First-principles data

* SmAuAs<sub>2</sub> (Pnma): the free ion's multiplets free f ion's effective moment at 300 K 1.6 μB
* EuSbO<sub>4</sub> (P2<sub>1</sub>/c): the free ion's multiplets free f ion's effective moment at 300 K 3.1 μB